DFT results

The (11-20) surface of BaSrZn2Sn2 (P-3m1) (4.6 Å film) was studied in HSE06 (remark: doubtful: it includes the strain energy of another functional's geometry), where its surface energy per unit area equals 0.70 J/m2.